cubic tin monotelluride, uniaxial [111] strain of +1.5%, laterally clamped by r2SCAN -> strong optical absorption onset E_onset at 10 μm⁻¹ 0.765 eV, optical reflectivity at a wavelength of 589 nm 71.76 %, index of refraction at 589 nm 3.019, extinction coefficient at 589 nm 5.159, index of refraction at 193 nm 1.581, extinction coefficient at 193 nm 1.635 [experiment: unstrained SnTe (Fm-3m): refractive index = 6.5 (at 1000 nm, 298 K)]
Mg2Ge5ZnO8 (P4mm) by TASK -> strong optical absorption onset E_onset at 10 μm⁻¹ 3.727 eV, optical reflectivity at a wavelength of 589 nm 15.12 %, index of refraction at 589 nm 2.273, extinction coefficient at 589 nm 0.011, index of refraction at 193 nm 2.022, extinction coefficient at 193 nm 1.272
KAgPtF6 (P312), +1% biaxial strain in the (0001) plane by PBEsol -> strong optical absorption onset E_onset at 10 μm⁻¹ 2.167 eV, optical reflectivity at a wavelength of 589 nm 14.00 %, index of refraction at 589 nm 2.159, extinction coefficient at 589 nm 0.251, index of refraction at 193 nm 2.429, extinction coefficient at 193 nm 0.096
Ga2InLu2N5 (I4mm) by HSE06 -> strong optical absorption onset E_onset at 10 μm⁻¹ 3.086 eV, optical reflectivity at a wavelength of 589 nm 25.18 %, index of refraction at 589 nm 3.012, extinction coefficient at 589 nm 0.074, index of refraction at 193 nm 2.408, extinction coefficient at 193 nm 1.930